Sc6AsTe3Se2 in C2/m, #12; r2SCAN; B0: 76 GPa